Q: What does r2SCAN on r2SCAN+rVV10 geometries give for the adsorbed product of the step AlMe* → Al* + Me* (earlier: AlMe3 monomer dissociates at its bond to Me, then the fragment gives Me to the face) on clean Cu(111) (areal coverage of 1.14 per square nanometer) (remark: the product may have lower forms)?
A: The work function (WF) of the surface with the adsorbed species is 4.53 eV.